Sr2FeO3F [I4mm], neutral Sr vacancy (next to 4 F and 5 O), 28-atom cell, μ_i = μ_i(pure element) / r2SCAN+rVV10 (remark: doubtful: it includes the strain energy of another functional's geometry) / E_f 7.14 eV
SnGe3Se3Te [Cm], (010) face, 8.1 Å thick layer / DFT-PBEsol / E_vac − E_VBM 4.66 eV
AgSe2O5 [P-1], neutral Cu interstitial, 32-atom cell / PBEsol+SOC (remark: doubtful: a label or description may not fit the structure that was computed) / M_tot per cell 0.005 Bohr magnetons / highest spin moment of any atom 0.014 Bohr magnetons
MgLa2Pt3Sn4 [C222], substitutional Ga impurity at the Sn site (site 3 of 3), 1 in every 12 substituted / DFT-PBEsol / substitution energy E_sub 0.10 eV